[r²SCAN+rVV10] NaBa2AcTe4 in P2/m: atomic volume = 39.8 Å^3/atom